Computed values

compound  space group  theory  bulk modulus B_0 [GPa]
Heusler HfNi2Sn  -  CHGNet 0.3.0 (machine-learned potential)  142
tetragonal CrIr2Zn  P4/mmm, tetragonal  MACE-MPA-0 (machine-learned potential)  256
rhombohedral BaGa2GeO6  R-3, rhombohedral  r²SCAN  116
tetragonal VZn5Ag2  I4/mmm, tetragonal  PET-OMat-S (machine-learned potential)  93